[r²SCAN] LaNiC2 (010) surface (space group Amm2), 4.6 Å thick layer (remark: doubtful: it includes the strain energy of another functional's geometry): surface energy = 1.7 J/m²